Calculated properties

Formula; System; Theory; Remark; Result
4H-silicon carbide; O–Ti defect pair (O_i–Ti_Si), 4H polytype, charge +1, spin 1/2, on the quasi-cubic site of Si, about Cs symmetry, nucleus: Ti with 1 O at 1.93 Å and 5 C at 1.97 to 2.83 Å, part of the defect, 2.35 Å from the atom with the most spin; PBEsol on HSE06 geometries; -; ∫(ρ↑ − ρ↓) dV over the atom's Voronoi cell 0.138 electrons
m-hafnia; Nb–N defect pair (Nb_Hf–N_O), charge +1, spin 1/2, on the O site with 3 Hf at a mean 2.08 Å, about C1 symmetry, nucleus: Nb with 6 O at 1.92 to 2.20 Å and 1 N at 2.01 Å, part of the defect, 2.01 Å from the atom with the most spin; HSE; this charge is never the stable one; "∫(ρ↑ − ρ↓) dV over the atom's Voronoi cell -0.022 electrons; s-orbital spin population in the atom's PAW sphere -0.002 electrons; p-orbital spin population in the atom's PAW sphere -0.001 electrons; integrated d spin density inside the atomic PAW sphere -0.027 electrons"